Cs6TeI2Br2 (space group C2/m) by r2SCAN+rVV10 -> shortest Cs–Br bond length 3.58 Å, shortest Cs–Te bond length 3.62 Å, shortest Cs–I bond length 3.85 Å
trigonal CsAgTcBr6 (space group #149) by r2SCAN+rVV10 -> shortest Tc–Br bond length 2.52 Å, shortest Ag–Br bond length 2.83 Å, shortest Cs–Br bond length 3.55 Å